a bilayer of WSSe (S-W-Se from the bottom) on MoSSe (S-Mo-Se from the bottom) midway between AbA BaB and AbA CbC stacking (sites labeled bottom to top, uppercase for anions and lowercase for cations, strained to the same lattice parameter) was studied in rev-vdW-DF2 (remark: not checked against measurements; sensitive to the choice of valence shells), where its E − E(AbA BaB) equals 23.23 meV per unit cell and its vertical separation between the closest atomic planes of neighboring layers equals 3.250 Å. The reaction O-H* + Hf(MeCp)2Me(OMe) → O-Hf(MeCp)2Me* + MeOH (Hf(MeCp)2Me(OMe) = methoxo(methyl)bis(methylcyclopentadienyl)hafnium) at a full inhibitor layer of acetic acid (bound by AcOH + OH* → C2H3O2* + H2O; 3.4 per nm²), less one molecule per cell, on OH-terminated amorphous SiO$_{2}$ (4.1 OH nm⁻²) (1.45 nm² surface unit cell) was studied in r²SCAN+rVV10 (remark: one patch of a glass that a learned potential made; the slab has a lower form), where its Bader charge of the reacting H atom at the transition state equals 0.65 e and its Bader charge of the reacting Hf atom at the transition state equals 2.26 e. Within PBE0-D3(BJ), gaseous Cr(CO)5(PH3) is found to have a r$_{min}$(Cr–C), centre to ligand of 1.856 Å, a longest Cr–C coordination distance at the Cr center of 1.881 Å, a R(Cr-P), central atom-ligand of 2.313 Å, an intrinsic atomic orbital charge on the central Cr of 0.25 e and a q$_{Bader}$(Cr), central atom of 1.08 e. Within scalar-relativistic r²SCAN, a single gas-phase pair of neutral Ni and Y atoms (sign convention: + for a positive Y end, state: lowest found) is found to have a dipole moment with the atoms 0.6 Å apart of 0.56 D, a dipole moment with the atoms 0.7 Å apart of 2.77 D, a dipole moment with the atoms 0.8 Å apart of 3.56 D, a dipole moment with the atoms 0.9 Å apart of 4.16 D, a dipole moment with the atoms 1 Å apart of 4.42 D and a dipole moment with the atoms 1.1 Å apart of 4.39 D.